Simulation summary

Calculations on In₃Al₃P₂Sb₄ (P3m1, No. 156) with DFT (PBEsol) yield a shear modulus (Hill average) of 26.40 GPa, a Young's modulus (Hill average) of 68.17 GPa, an elastic constant C11 of 91.90 GPa, an elastic constant C12 of 39.79 GPa, an elastic constant C13 of 28.73 GPa and an elastic constant C33 of 111.3 GPa.
Calculations on Ru3Zn (Pmmm) with r2SCAN+SOC yield an energy of formation of 0.11 eV per atom.
With rMS-RPBEl, we obtain for Hf₂ZrN (Cmmm, No. 65) (-1.2% [010] uniaxial strain) a volume of 17.5 Å³ per atom.
With vdW-DF-cx, we obtain for CoNiZn₂ (P4/mmm, No. 123) a volume of 11.5 Å³ per atom.
Calculations on Ag₂CuIn (I4/mmm, No. 139) (lattice fixed to that of Pd₂CuIn) with hybrid DFT (HSE06) (remark: without LO-TO splitting) yield a top optical phonon of 211 cm⁻¹.
Calculations on Mg₂AuCu (Fm3̄m, No. 225) with DFT (PBEsol) yield a lowest optical phonon at the zone centre (negative if imaginary) of 83.50 cm⁻¹, an electron-phonon coupling constant λ of 0.341 and an electrons' mean free path at 300 K of 17.34 nm.
With DFT (PBEsol), we obtain for Sc3NiZn2 (P4/mmm) a calculated band gap of 0.00 eV.
Calculations on Al₃P₂As (Imm2, No. 44) with rSCAN (remark: doubtful: it includes the strain energy of another functional's geometry) yield an energy of formation of -0.73 eV per atom.
With MACE-MPA-0 (machine-learned potential), we obtain for LiAgSe (Cmme) (remark: without LO-TO splitting) a top optical phonon of 335 cm⁻¹.
Calculations on Zr2MoRh (P4/mmm) with DFT (r2SCAN) yield a volume of 18.1 Å³ per atom.
With PET-OMat-S (machine-learned potential), we obtain for Nb2WMo2 (I4/mmm) a bulk modulus of 226 GPa.
With DFT (r2SCAN), we obtain for dinickel boride (I4/mcm, No. 140) (-1.2% [001] uniaxial strain) (remark: without LO-TO splitting) a top optical phonon of 497 cm⁻¹.
Calculations on Ta5Nb3Pt2 (Amm2) with PET-MAD-S 1.6 (machine-learned potential) yield an energy of formation of -0.24 eV per atom.
With WC, we obtain for ordered Mg₀.₅Hg₀.₅Te (P4̄m2, No. 115) a highest zone-centre vibration of the computed cell of 261.8 cm⁻¹ and an energy of mixing from HgTe and MgTe in the F-43m structure of 16.21 meV/atom.
Calculations on SrCdSi (P63/mmc) (on the lattice of SrAgSi) with DFT (r2SCAN) yield a resistivity times mean free path, ρλ (along c) of 93.69 10⁻¹⁶ Ω m².
Calculations on PNO₂F₆ (Cmmm, No. 65) (at a pressure of 1.5 GPa) with HSE06+D3 yield a lattice constant a of 6.428 Å, a lattice constant c of 5.220 Å, a density of 2.797 g/cm³, a mean distance to the nearest neighbour of 1.462 Å, a shortest distance from P to its first shell of neighbours of 1.600 Å and a longest distance from P to its first shell of neighbours of 1.615 Å.
With DFT (r2SCAN), we obtain for SrCeHg₂ (P4/mmm, No. 123) a volume of 29.7 Å³ per atom.
Calculations on TaPt₅ (C2/m, No. 12) with MACE-MPA-0 (machine-learned potential) (remark: without LO-TO splitting) yield a top optical phonon of 157 cm⁻¹.
With DFT (PBEsol), we obtain for In₄GeSb₂S (I4̄2m, No. 121) a volume of 31.0 Å³ per atom.
Calculations on TaVCSe2 (P3m1) with r2SCAN+rVV10 yield a volume of 16.2 Å³ per atom.
Calculations on WC-type molybdenum mononitride (shear strain of +2.25% between the [11̄00] and [112̄0] directions) with DFT (PBEsol) yield a density of states within about 0.2 eV of the Fermi level of 0.533 states/eV per atom, a mean Fermi velocity of 6.397 10⁵ m/s, an energy relative to the unstrained cell of 3.640 meV/atom and a shear stress of 5.253 GPa.
With DFT (PBEsol), we obtain for silver aluminium oxide (P6₃/mmc, No. 194) an energy of formation of -2.06 eV per atom.
Calculations on ordered Ba₀.₅Ca₀.₅LiP (P3̄m1, No. 164) with DFT (PBEsol) (remark: without LO-TO splitting) yield a top optical phonon of 419 cm⁻¹.
Calculations on ordered Mg₀.₅Zn₀.₅Sc (Fm3̄m, No. 225) with SevenNet-l3i5 (machine-learned potential) yield a bulk modulus of 55 GPa.